Simulation summary

Formula, Case, Method, Remark, C_Q(²H) [MHz], EFG asymmetry parameter η
InGaZnO4 in a low-density amorphous state at 5.53 g/cm³, "H atom (neighbours Zn at 1.55 Å (which has 2 O), Zn at 1.81 Å (4 O); nearest O at 2.56 and 2.56 Å) at an O vacancy holding two H (charge 0; as two H on metals; the missing O was bonded to 3 In and 1 Ga; nearest metals Ga at 1.9 Å, In at 2.3 Å, In at 2.4 Å, In at 2.8 Å and Zn at 3.3 Å)", r²SCAN, "such values missed their lab check, which had only other elements; a learned potential made the glass; includes a lasting rearrangement of the glass", 0.076, 0.28